First-principles data

Calculations on cleavage fracture on a (0001) plane decorated with Ge_Co substitutional defects in Co (cobalt) (P6<sub>3</sub>/mmc) (1 Ge per 4 primitive in-plane unit cells (planar density 4.78 × 10¹⁴ cm⁻²), electrically neutral cell, fracture plane between layers initially 1.98 Å apart) with PBEsol (remark: not checked against measurements) yield a relaxed cleavage energy (sum over both faces) of 4.24 J m⁻². Calculations on cleavage fracture on a (111) plane decorated with Be_Cu substitutional defects in Cu (copper) (Fm-3m) (1 Be per 4 primitive in-plane unit cells (planar density 4.52 × 10¹⁴ cm⁻²), electrically neutral cell, fracture plane between layers initially 2.06 Å apart) with PBEsol on rescaled r²SCAN geometries (remark: not checked against measurements) yield a relaxed cleavage energy (sum over both faces) of 3.37 J m⁻². Calculations on mode I cleavage on (-111) in Ga<sub>2</sub>O<sub>3</sub> (gallium(III) oxide) (C2/m) (beta gallium oxide type, a longest, b shortest, beta = 104 deg, two oxygen-terminated faces formed by separating atomic layers originally 0.30 Å apart) with r2SCAN (remark: not checked against measurements) yield a work of cleavage into two relaxed (1×1) surfaces of 3.08 J m⁻², an unrelaxed work of separation (both surfaces combined) of 4.30 J m⁻², a critical cleavage stress σ<sub>c</sub> for rigid separation of 33.9 GPa, a separation δ at maximum traction of 0.45 Å and an ideal work of separation per severed bond (no relaxation) of 1.76 eV. With RPBE on rescaled r²SCAN geometries, we obtain for cleavage fracture on a (0001) plane decorated with S_Ru substitutional defects in Ru (ruthenium) (P6<sub>3</sub>/mmc) (1 S per 4 primitive in-plane unit cells (planar density 3.95 × 10¹⁴ cm⁻²), electrically neutral cell, fracture plane between layers initially 2.13 Å apart) (remark: not checked against measurements) a relaxed cleavage energy (sum over both faces) of 3.47 J m⁻². Calculations on (111) cleavage through a layer of interstitial H in Ir (iridium) (Fm-3m) (1 H per 4 primitive in-plane unit cells (planar density 3.91 × 10¹⁴ cm⁻²), electrically neutral cell, fracture plane between layers initially 2.22 Å apart) with RPBE on rescaled r²SCAN geometries (remark: not checked against measurements) yield a relaxed cleavage energy (sum over both faces) of 3.23 J m⁻². With PBEsol on rescaled r²SCAN geometries, we obtain for cleavage through a sheet of P on Al sites in the (111) plane of Al (Fm-3m) (3.63 P per nm² or 1 per 4 primitive cells of the plane, neutral cell, cut between atomic planes 2.30 Å apart) (remark: not checked against measurements) a relaxed cleavage energy (sum over both faces) of 1.611 J m⁻². Calculations on mode I cleavage on (100) in AuAl<sub>2</sub> (purple plague) (Fm-3m) (fluorite-type structure, with a stepped cut in a cell of 4.25 × 8.49 Å) with r²SCAN+rVV10 on r²SCAN geometries (remark: not checked against measurements) yield a relaxed cleavage energy (sum over both faces, most stable structure found in r2SCAN) of 3.51 J m⁻². Calculations on cleavage on the (111) plane of TiN (Fm-3m) (with a stepped cut in a cell of 5.98 × 5.98 Å at 60°) with r2SCAN (remark: not checked against measurements; r2SCAN probably overstates the clean faces' magnetism) yield a relaxed cleavage energy (sum over both faces, most stable structure found in r2SCAN) of 5.67 J m⁻². With r2SCAN, we obtain for mode I cleavage on (0001) in SiO<sub>2</sub> (silica) (P3<sub>1</sub>21) (alpha-quartz lattice, cleavage through a 0.54 Å gap between atomic planes, exposing oxygen on both faces) (remark: not checked against measurements; may depend on the slab's thickness; the slab may have begun to change phase, so it may depend on the thickness) a work of cleavage into two relaxed (1×1) surfaces of 1.202 J m⁻². Calculations on cleavage through a sheet of interstitial H in the (111) plane of Rh (Fm-3m) (4.0 H per nm² or 1 per 4 primitive cells of the plane, neutral cell, cut between atomic planes 2.19 Å apart) with r²SCAN+rVV10 on r²SCAN geometries (remark: not checked against measurements) yield a relaxed cleavage energy (sum over both faces) of 4.76 J m⁻². Calculations on mode I cleavage on (311) in CoSi<sub>2</sub> (cobalt disilicide) (Fm-3m) (fluorite phase, cleavage between atomic layers spaced by 0.40 Å, one face ending in cobalt and the other in silicon) with PBEsol on rescaled r²SCAN geometries (remark: not checked against measurements; may be of another magnetic state) yield a work of cleavage into two relaxed (1×1) surfaces of 4.32 J m⁻², an unrelaxed work of separation (both surfaces combined) of 4.94 J m⁻² and a σ<sub>max</sub> of the rigid traction–separation curve (estimated at the r²SCAN peak position) of 30.6 GPa. With r2SCAN, we obtain for cleavage on the (100) plane of TiSi2 (Fddd) (C54 structure, axes b < a < c, cut between atomic planes 0.62 Å apart, with Si outermost on both sides) (remark: not checked against measurements; r2SCAN probably overstates the clean faces' magnetism) a work of cleavage into two relaxed (1×1) surfaces of 3.83 J m⁻², an unrelaxed work of separation (both surfaces combined) of 4.15 J m⁻², a critical cleavage stress σ<sub>c</sub> for rigid separation of 26.2 GPa, a separation δ at maximum traction of 0.71 Å and an ideal work of separation per severed bond (no relaxation) of 0.53 eV. Calculations on mode I cleavage on (100) in HfO<sub>2</sub> (hafnia) (P2<sub>1</sub>/c) (monoclinic baddeleyite phase, a < b < c, β = 100°, cleaved between atomic layers 0.72 Å apart, both surfaces O-terminated) with r²SCAN+rVV10 on r²SCAN geometries (remark: not checked against measurements) yield a work of cleavage into two relaxed (1×1) surfaces of 4.38 J m⁻², an unrelaxed work of separation (both surfaces combined) of 5.44 J m⁻² and a σ<sub>max</sub> of the rigid traction–separation curve (estimated at the r²SCAN peak position) of 42.2 GPa. Calculations on cleavage on the (100) plane of IrAl (Pm-3m) (with a stepped cut in a cell of 4.23 × 4.23 Å) with PBEsol on rescaled r²SCAN geometries (remark: not checked against measurements) yield a relaxed cleavage energy (sum over both faces, most stable structure found in r2SCAN) of 5.07 J m⁻². Calculations on mode I cleavage on (311) in Si (silicon) (Fd-3m) (interlayer spacing 0.41 Å at the cleavage plane) with PBEsol on rescaled r²SCAN geometries (remark: not checked against measurements; may be of another magnetic state) yield a work of cleavage into two relaxed (1×1) surfaces of 3.18 J m⁻², an unrelaxed work of separation (both surfaces combined) of 4.39 J m⁻² and a σ<sub>max</sub> of the rigid traction–separation curve (estimated at the r²SCAN peak position) of 27.6 GPa. With PBEsol on rescaled r²SCAN geometries, we obtain for mode I cleavage on (001) in WSi<sub>2</sub> (tungsten disilicide) (I4/mmm) (C11b structure, cleaved between layers 1.32 Å apart, both surfaces Si-terminated) (remark: not checked against measurements) a work of cleavage into two relaxed (1×1) surfaces of 5.64 J m⁻², an unrelaxed work of separation (both surfaces combined) of 5.70 J m⁻² and a σ<sub>max</sub> of the rigid traction–separation curve (estimated at the r²SCAN peak position) of 38.0 GPa.